Within r²SCAN, a (110)-oriented CoMnV2 surface in P4/mmm (film thickness 6.1 Å) (remark: doubtful) is found to have a computed band gap of 0.00 eV.